Ta2Te (P4/nmm) was studied in r2SCAN+rVV10, where its unscreened plasma energy of free electrons equals 2.38 eV, its least unscreened plasma energy over polarisations equals 1.69 eV, its lowest plasmon equals 20.66 eV, its sunlight absorbed by an opaque piece equals 48 %, its daylight through a 10 nm film equals 22 % and its width of hyperbolic range equals 0.00 eV. Within r²SCAN, MgZrSb (P4/nmm) is found to have a quadrupole coupling size (Zr) of 10.5 MHz, a highest NQR line (Zr) of 3.16 MHz, a field gradient Vzz (Sb) of -8.13 ×10²¹ V/m², a field gradient's asymmetry (Sb) of 0.00, a quadrupole coupling size (Sb) of 107 MHz and a highest NQR line (Sb) of 32.0 MHz. Within r²SCAN, Mo2NiIr (Pmm2) is found to have a formation energy of -0.15 eV per atom. Within r²SCAN, Ca3AuSn2 (P4/mmm) is found to have a mean Bader basin volume (Ca) of 14.7 Å³, a mean Bader basin volume (Au) of 33.6 Å³ and a mean Bader basin volume (Sn) of 40.5 Å³. DyCuSn (P63mc) was studied in r²SCAN, where its formation energy equals -0.68 eV per atom. Within r2SCAN+U, SrCo2V2O8 (I41cd) is found to have a shear modulus of 45.3 GPa, a Young's modulus of 117 GPa, a Poisson ratio of 0.29, a density of 4.55 g/cm³, a hydrostatic bulk modulus of 93.9 GPa and a universal anisotropy index of 0.02. Within r2SCAN+rVV10, K2PuCl4F2 (C2/m) is found to have a nearest neighbours (Pu–F) of 2.09 Å, a nearest neighbours (Pu–Cl) of 2.63 Å and a nearest neighbours (K–F) of 2.69 Å. Li3Co3MnO8 (C2/m) was studied in r2SCAN+U shifted to the HSE06 gap, where its refractive index at 589 nm (perpendicular to the ab plane) equals 2.17, its refractive index at 589 nm (along a) equals 2.49 and its refractive index at 589 nm (along b) equals 2.52. Rb2ThTeO6 (Fm-3m) was studied in r²SCAN, where its volume equals 15.4 Å³ per atom. Within r²SCAN, Sc2Fe3Ge4 (Fmmm) is found to have a site moments (Sc) of -0.23 μB and a site moments (Ge) of -0.03 μB. Within r²SCAN, RuSn2 (I4/mcm) is found to have a colour CIELAB (L*) of 69, a colour CIELAB (a*) of 2, a colour CIELAB (b*) of -2 and a colour CIELAB (C*) of 3. NiGa2Se4 (P-3m1) was studied in r2SCAN+rVV10, where its elastic constant (C11) equals 110 GPa, its elastic constant (C12) equals 32.4 GPa, its elastic constant (C13) equals 13.6 GPa, its elastic constant (C33) equals 51.7 GPa, its elastic constant (C44) equals 12.4 GPa and its elastic constant (C14) equals 0.4 GPa. AuSbO4 (C2/c) was studied in r²SCAN, where its theoretical least direct gap with spin-orbit coupling equals 2.51 eV. CaYIr4Ge4 (P4/mmm) was studied in r²SCAN, where its permittivity at 633 nm (ε1) equals 3.5 and its permittivity at 633 nm (ε2) equals 15. Mg2TiPd3 (P4/mmm) was studied in r²SCAN, where its unscreened plasma energy of free electrons equals 4.94 eV, its lowest plasmon equals 11.95 eV, its plasmonic quality −ε1/ε2 at 633 nm equals 0.32, its sunlight absorbed by an opaque piece equals 37 %, its daylight through a 10 nm film equals 31 % and its width of hyperbolic range equals 0.00 eV. Sr2Ag3Zn4Sn (P-4m2) was studied in r²SCAN, where its nearest neighbours (Ag–Zn) equals 2.59 Å, its nearest neighbours (Zn–Sn) equals 2.73 Å and its nearest neighbours (Sr–Zn) equals 3.39 Å.